Simulation summary

r²SCAN+rVV10 gives Bi₂CuY₆ [No. 189] a saturation magnetic polarisation J_s of 0.25 T and a spin polarisation at the Fermi level of 37 %.